According to r²SCAN, SbInO3 (space group Pnma, #62) ([010], [001] shear strain component = +2.4%) has a strain energy of 1.978 meV/atom and a shearing stress (τ) of 1.955 GPa.

According to r²SCAN, KLaSn2O6 (space group I-42m, #121) (under biaxial strain of -2% in the (001) plane) has a strain energy of 10.61 meV/atom and an avg. in-plane stress (+ = tension) of -6.279 GPa.

At the PET-MAD-S 1.6+D3(BJ) (machine-learned potential) level, In2Al3N5 (space group C2/m) (+2% biaxial strain in the (001) plane) shows a strain energy of 10.21 meV/atom and an avg. in-plane stress (+ = tension) of 7.862 GPa.

At the PET-OMat-S (machine-learned potential) level, Pd3Co2In2 (space group C2/m, #12) (under biaxial strain of +3% in the (100) plane, other dimensions fixed) shows a strain energy of 21.83 meV/atom and an avg. in-plane stress (+ = tension) of 6.867 GPa.

According to r2SCAN+D3(BJ), Sn2WMoS8 (space group P3m1) (-1.5% uniaxial strain along [1-100]) (remark: doubtful: the cells may differ in a second way, such as a distortion that only some of them made, so their differences needn't come from the stated change) has a strain energy of 2.146 meV/atom.

According to CHGNet 0.3.0 (machine-learned potential), wolframite-type InVO4 (space group P2/c, #13) (under biaxial strain of +1% in the (100) plane) has a strain energy of 1.207 meV/atom and an avg. in-plane stress (+ = tension) of 1.618 GPa.

At the MACE-MPA-0 (machine-learned potential) level, WAlO4 (space group Cmmm, #65) (under biaxial strain of -0.75% in the (001) plane) (remark: doubtful: it relaxed to a cell whose proportions differ from the given one's by over 8%) shows a strain energy of 1.335 meV/atom and an avg. in-plane stress (+ = tension) of -2.701 GPa.

According to r2SCAN+D3(BJ), Ta2PdS6 (space group C2/m, #12) (under biaxial strain of +1% in the (100) plane) has a strain energy of 1.530 meV/atom and an avg. in-plane stress (+ = tension) of 1.355 GPa.